Within HSE, KBaCo2O4 (I-4, No. 82) is found to have a band gap by HSE06 of 2.25 eV.
Within GGA-PBE, Zr2TiMo3 (R-3m, No. 166) is found to have a volume of 18.4 Å³/atom.
Within HSE, Ba6N3I2Cl (P-3m1, No. 164) is found to have a theoretical band gap of 1.95 eV.
Within r2SCAN+U+rVV10, La2NiO4 (I4/mmm) is found to have a net magnetic moment of 0.00 μB/atom.
Rb2LiScF6 (P63mc) was studied in r²SCAN, where its volume equals 14.9 Å³/atom.
Within r2SCAN+rVV10, CrI2 (P312, No. 149) is found to have a density of 5.32 g/cm³, an energy above competing phases of 62 meV/atom, a cohesive energy of 2.75 eV/atom and a states at Fermi level of 0.67 per eV per atom. Experiment gives CrI2 (phase not stated) a density of 5.2 g/cm³ and a cohesive energy of 2.65 eV per atom (heats of formation).
Within rev-vdW-DF2, TlSbO2 (P4mm, No. 99) is found to have a volume of 19.2 Å³/atom.
NaMgSc3F12 (P3) was studied in r²SCAN, where its volume equals 10.6 Å³/atom.
Within HSE, KSb2Se4 (P-1) is found to have a theoretical least direct gap of 2.00 eV.
Within AFQMC on cohesion (with the RPA's size correction), Be4TeO7 (F-43m, No. 216) is found to have a cohesive energy by AFQMC of 5.39 eV per atom and a share of the cohesive energy that comes from correlation of 33 %.
Within GGA-PBE, ThUHg6 (P4/mmm) is found to have a volume of 25.8 Å³/atom.
Within r²SCAN, Sr2LuNbO6 (I4/m, No. 87) is found to have a net magnetic moment of 0.00 μB/atom.